Simulation summary

crystal	space group	method	ΔHf [eV per atom]
lanthanum zirconium sulfide (La₅Zr₂S₁₂)	C2/m	r2SCAN+rVV10	-2.2